Calculated properties

At the PET-OMAD-S (machine-learned potential) level, CaAu2Se2 (P-3m1) shows a bulk modulus of 50 GPa.
At the EAM (force field) level, NiCuAl4 (P3m1) (remark: doubtful: it relaxed to a cell whose proportions differ from the given one's by over 8%) shows a bulk modulus of 86 GPa.
According to MACE-MPA-0 (machine-learned potential), BaMn2NP (Cmcm) (remark: not the ground state) has a bulk modulus of 55 GPa.
According to MACE-MPA-0 (machine-learned potential), Ti4RhCo3 (P4/mmm) has a bulk modulus of 165 GPa.